Within r2SCAN+U, Sr2MnO3 (space group Pnma) is found to have a magnetic moment of 0.00 μB per atom.
BaFeN2 (space group Cmce) was studied in DFT (r2SCAN), where its magnetic moment equals 0.00 μB per atom.
ZrFeSn (space group F-43m) was studied in DFT (r2SCAN), where its magnetic moment equals 0.61 μB per atom.
Within r2SCAN+rVV10, K2CaSnO4 (space group Pbcm) is found to have a magnetic moment of 0.00 μB per atom.